DFT results

formula; space group; case; functional; remark; conduction band minimum below the vacuum level [eV]
CoAlCl6; -; neutral chlorine vacancy (V_{Cl}) in a sheet, simulation box of 32 atoms; HSE06 hybrid DFT; doubtful: the cells may be in different spin or electronic states, so their differences needn't come from the stated change; 6.63
tetragonal magnesium sulphate; #141; (110) slab, thickness t = 7.0 Å; r2SCAN meta-GGA; -; 2.35
low-temperature orthorhombic NaCN; Pmmn; (001) surface, 19.4 Å film; r2SCAN meta-GGA; -; 2.55
Pb5SnSe6; Amm2; sheet, 2 layers; rSCAN; doubtful; 3.06
orthorhombic Pb2CdS3; #44; (100) slab, thickness t = 4.2 Å; r²SCAN+rVV10; -; 3.25
trigonal CaGeSeO6; #149; (11-20) slab, thickness t = 9.8 Å; HISS+SOC; -; 4.00
BaAgBiTe3; P21/m; (010) surface, 6.8 Å film; r2SCAN meta-GGA; -; 3.57
AuSbS2; P-1; (001) surface, 11.9 Å film; HSE12; -; 4.15
antifluorite magnesium methanide; -; (111) slab, thickness t = 18.8 Å; DFT-LDA; -; 1.67
tetragonal Mg2HgZn2Se5; #119; (100) slab, thickness t = 4.1 Å; SOGGA; -; 3.70
RbLiRhF6; P312; (11-20) surface, 5.3 Å film; r2SCAN meta-GGA; -; 6.80
CsSrCl3; P4/mbm; (100) surface, 7.8 Å film; DFT (PBEsol); -; 1.87
monoclinic In2Sb4Se4Te5; #8; ultrathin sheet, thickness 1 layer; PBEsol+D3(BJ); doubtful; 4.62
orthorhombic KTlCdSnTe4; #23; (010) slab, thickness t = 16.8 Å; DFT (PBEsol); -; 4.35
MgBiS2Br; -; (100) film, about 13 Å thick (on the ordered crystal's own axes); MS-PBEl; -; 3.77
tetragonal magnesium telluride; #136; (100) slab, thickness t = 7.8 Å; WC; -; 3.17